DFT results

Calculations on neutral V_{Zn} in gamma-Rh₂Zn₁₁ (8c site (0.39, 0.39, 0.39), under Zn-rich conditions) with r2SCAN meta-GGA yield an E_f (unrelaxed) of 1.34 eV and a change in net magnetic moment of 0.0 Bohr magnetons.

Calculations on the interchange of one Al atom and one Ta atom in sigma-phase Ta₂Al (charge: 0) with r2SCAN meta-GGA yield a total energy change on exchanging the positions of two nearby atoms of 1.35 eV.

With r2SCAN meta-GGA, we obtain for a (201)-oriented CoTi₂S₄ surface in C2/m (S-terminated, with Ti, S and Co beneath) a directionally averaged tensile surface stress of 1.1 N/m.

With r2SCAN with HSE06 band edges, we obtain for V_{Al} in Ca₄Al₂Si₂O₁₁ in C2 (remark: further charges may be stable) a 300 K emission peak width (FWHM) for capture of a CBM electron by the -2 charge state of 0.77 eV.

With r2SCAN meta-GGA, we obtain for the (10-11) surface of rhombohedral LaAlO3 in R-3c (ending in half a plane of LaO over O, from the bulk band edges) a conduction band minimum below the vacuum level of 1.76 eV.

Calculations on a (001)-oriented BaIn₄ surface in I4/mmm (terminated by half a plane of Ba, with In beneath) with r2SCAN meta-GGA yield a directionally averaged tensile surface stress of 0.7 N/m.

With r2SCAN meta-GGA, we obtain for a (001)-oriented Ti₃CO₂ surface in Fddd (Ti₂O₂-terminated, with Ti₂CO beneath) an electron work function of 3.18 eV.

Calculations on F_{O} in high-temperature clinoenstatite (magnesium metasilicate) (Wyck. 8f, x/a = 0.12, y/b = 0.25, z/c = 0.16) with r2SCAN with HSE06 band edges yield a PL FWHM (300 K, hole capture, initial charge -1) of 0.90 eV.

Calculations on a (111)-oriented half-Heusler TbNiSb surface (Tb-terminated, with Ni beneath, from the bulk band edges) with HSE06 hybrid DFT (remark: 4f levels left out) yield an ionization potential (IP) of 3.17 eV.

With r2SCAN meta-GGA, we obtain for a (011)-oriented Pr₃Ag₄Sn₄ surface in Immm (PrAg-terminated, with Sn beneath) a directionally averaged tensile surface stress of 0.4 N/m.

With r2SCAN+rVV10 with HSE06 band edges, we obtain for P_{S} in SrAu₂S₂ in I4₁/amd a zero-phonon transition energy for electron capture by the q = 0 defect of 1.45 eV, a d_FC (electron capture, initial charge state 0) of 0.28 eV, an average phonon energy for electron capture in charge state 0 of 27 meV, a lower bound on the Huang–Rhys factor S for electron capture in charge state 0 of 10.4, a classical activation energy for non-radiative electron capture by a centre of charge 0 of 1.22 eV and a photoluminescence peak energy for radiative recombination of a conduction-band electron with the defect in charge state 0 of 1.17 eV.

With r2SCAN with HSE06 band edges, we obtain for V_{O} in AgAuO₂ in P2₁/c (chemical potential limit: equilibrium with host decomposition phases) a formation energy at the VBM for charge state 0 of 1.30 eV, a formation energy at the VBM for charge state -1 of 2.74 eV and a formation energy at the VBM for charge state -2 of 4.52 eV.

With r2SCAN meta-GGA, we obtain for a (110)-oriented TaPt₂ surface in Cmcm (Pt-terminated, with Ta beneath) a directionally averaged tensile surface stress of 1.9 N/m.

Calculations on Hᵢ in AgInGeTe₄ in I4̄ with r2SCAN+rVV10 with HSE06 band edges yield an E(+/−) - E_VBM of 0.84 eV and an E_CBM - E(+/−) of 0.51 eV.

With r2SCAN meta-GGA, we obtain for a random substitutional alloy of Ga₀.₉₃₃B₀.₀₆₇P in P6₃mc a mean Ga–P NN distance of 2.36 angstrom and a mean B–P NN distance of 2.07 angstrom.

With r2SCAN+U, we obtain for neutral V_{O} in SrNi₄O₈ in R3̄m (6c site (0, 0, 0.22), under O-rich conditions) a ΔE_f of 1.03 eV.

Calculations on Siᵢ in chalcopyrite BeSiAs₂ with HSE06 hybrid DFT yield an E(2+/0) - E_VBM of 0.87 eV, an E_CBM - E(2+/0) of 0.79 eV, an E(0/−) - E_VBM of 1.62 eV and an E_CBM - E(0/−) of 0.04 eV.

Calculations on the (100) surface of KAuS5 in Ibam (ending in 4 S over S) with r2SCAN meta-GGA yield a directionally averaged tensile surface stress of 0.1 N/m.

Calculations on As_{P} in MgSiAsP in I2₁2₁2₁ (in the growth environment that most promotes this defect) with r2SCAN with HSE06 band edges yield a formation energy at the VBM for charge state +2 of 0.62 eV, a formation energy at the VBM for charge state +1 of 0.26 eV and a formation energy at the VBM for charge state 0 of 0.00 eV.

Calculations on a neutral Mg vacancy in MgHg3S4 in P-43m (Mg-rich) with r2SCAN+rVV10 yield a ΔE_f of 4.96 eV.

Calculations on a neutral Cu vacancy in BaCu2O2 in I41/amd (Cu-rich) with r2SCAN meta-GGA yield an E_f (unrelaxed) of 1.65 eV.

With r2SCAN with HSE06 band edges, we obtain for Cl_{O} in Lu₂O₂(O₂) in C2/m (Wyckoff 4i, x = 0.4, y = 0, z = 0.55, at equilibrium with the decomposition phases) a formation energy at the VBM for charge state +1 of 1.97 eV, a formation energy at the VBM for charge state 0 of 4.28 eV and a formation energy at the VBM for charge state -1 of 7.20 eV.

With HSE06 hybrid DFT, we obtain for C on O's site next to interstitial Li in β-Ga2O3 in C2/m (remark: the host may rearrange around C_O–Li_i(+3)) an E(3+/+) - E_VBM of 1.93 eV and an E_CBM - E(3+/+) of 2.26 eV.

With r2SCAN meta-GGA, we obtain for a (110)-oriented surface of Gd₂Ti₂O₇ (gadolinium titanate) in C2/m (O-terminated, with O and Gd beneath) an E_SS − E_V (filled surface states) of 0.33 eV and a directionally averaged tensile surface stress of 1.4 N/m.